Calculations on Re5Ga (Cmmm) with DFT (r2SCAN) yield a compression modulus of 320 GPa.
Calculations on Ta4SnC2As (P-6m2) with PET-OMat-S (machine-learned potential) yield a compression modulus of 181 GPa.
Calculations on Cr3Fe (Cmcm) with PET-OMat-S (machine-learned potential) yield a compression modulus of 182 GPa.
With PET-MAD-S 1.6 (machine-learned potential), we obtain for Ge3Pb5 (Fmm2) a compression modulus of 42 GPa.